At the HSE06 on r2SCAN+rVV10 geometries level, rock salt Ga0.75Sc0.25N with B on 12.5% of the cation sites (stress-free, one quasi-random Ga30Sc12B6N48 cell) (remark: the same calculation in r2SCAN+rVV10 missed its lab check) shows a ΔE vs. wurtzite (B4) of 460.1 meV per formula unit.
At the r2SCAN+rVV10 level, zinc blende Zn0.67Mg0.33O with Be on 8.33% of the cation sites (stress-free, one quasi-random Zn28Mg16Be4O48 cell) (remark: not checked against measurements) shows a ΔE vs. wurtzite (B4) of 21.7 meV per formula unit.
At the LDA level, cubic rocksalt (B1) AlN with 4.17% chromium substitution on the cation sublattice (cell and ions relaxed to zero stress, single Al46Cr2N48 SQS cell) (remark: the same calculation in r2SCAN+rVV10 missed its lab check) shows a ΔE vs. wurtzite (B4) of 116.0 meV per formula unit.
At the r²SCAN level, zinc and zirconium co-doped zinc blende AlN, 4.17 at.% Zn and 4.17 at.% Zr on the cation sublattice (cell and ions relaxed to zero stress, single Al44Zn2Zr2N48 SQS cell) (remark: not checked against measurements) shows a ΔE vs. wurtzite (B4) of 60.6 meV per formula unit.
According to r²SCAN, Sc-alloyed GaN in the layered hexagonal phase (layers held flat, 33.3% Sc on cation sites, ordered in full columns along c) (fully relaxed Ga32Sc16N48 supercell) (remark: not checked against measurements) has a ΔE vs. wurtzite (B4) of 223.7 meV per formula unit.
At the HSE06 on r2SCAN+rVV10 geometries level, AlN, layered hexagonal, buckling suppressed by constraint, Yb dopant on 8.33% of cation sites (cell and ions relaxed to zero stress, single Al44Yb4N48 SQS cell) (remark: not checked against measurements) shows a ΔE vs. wurtzite (B4) of 204.9 meV per formula unit.
At the LDA level, cubic rocksalt (B1) Al0.75Sc0.25N with 4.17% lutetium substitution on the cation sublattice (cell and ions relaxed to zero stress, single Al34Sc12Lu2N48 SQS cell) (remark: the same calculation in r2SCAN+rVV10 missed its lab check) shows a ΔE vs. wurtzite (B4) of 68.3 meV per formula unit.
According to GGA-PBEsol, layered hexagonal AlN co-doped with 8.33 cat% Ca and 4.17 cat% V, held flat (cell and ions relaxed to zero stress, single Al42Ca4V2N48 SQS cell) (remark: not checked against measurements) has a ΔE vs. wurtzite (B4) of 148.9 meV per formula unit.
According to GGA-PBEsol, rock salt AlN with Ca on 16.7% of the cation sites and Si on 16.7% of the cation sites (stress-free, one quasi-random Al32Ca8Si8N48 cell) (remark: the same calculation in r2SCAN+rVV10 missed its lab check) has a ΔE vs. wurtzite (B4) of 328.7 meV per formula unit.
At the r2SCAN+rVV10 level, cubic rocksalt (B1) Al0.83Sc0.17N with 8.33% yttrium substitution on the cation sublattice (cell and ions relaxed to zero stress, single Al36Sc8Y4N48 SQS cell) (remark: this method missed its lab check) shows a ΔE vs. wurtzite (B4) of 230.1 meV per formula unit.
At the GGA-PBEsol level, cubic rocksalt (B1) Ga0.75Sc0.25N with 4.17% indium substitution on the cation sublattice (cell and ions relaxed to zero stress, single Ga34Sc12In2N48 SQS cell) (remark: the same calculation in r2SCAN+rVV10 missed its lab check) shows a ΔE vs. wurtzite (B4) of 443.9 meV per formula unit.
At the r2SCAN+rVV10 level, zincblende ZnO with 25% Be cation substitution (cell and ions relaxed to zero stress, single Zn36Be12O48 SQS cell) (remark: not checked against measurements) shows a ΔE vs. wurtzite (B4) of 12.4 meV per formula unit.
At the LDA level, rock salt AlN with Y on 25% of the cation sites (stress-free, one quasi-random Al36Y12N48 cell) (remark: the same calculation in r2SCAN+rVV10 missed its lab check) shows a ΔE vs. wurtzite (B4) of 249.3 meV per formula unit.
At the GGA-PBEsol level, magnesium and titanium co-doped zinc blende GaN, 4.17 at.% Mg and 4.17 at.% Ti on the cation sublattice (cell and ions relaxed to zero stress, single Ga44Mg2Ti2N48 SQS cell) (remark: not checked against measurements) shows a ΔE vs. wurtzite (B4) of 22.4 meV per formula unit.
At the r²SCAN level, Mg-doped ZnO in the planar-constrained layered hexagonal phase (25% cation substitution, dopants sequentially filling neighboring (0001) planes) (fully relaxed Zn36Mg12O48 supercell) (remark: not checked against measurements) shows a ΔE vs. wurtzite (B4) of 68.3 meV per formula unit.
According to HSE06 on r2SCAN+rVV10 geometries, layered hexagonal GaN co-doped with 4.17 cat% Zn and 4.17 cat% Zr, held flat (cell and ions relaxed to zero stress, single Ga44Zn2Zr2N48 SQS cell) (remark: not checked against measurements) has a ΔE vs. wurtzite (B4) of 426.9 meV per formula unit.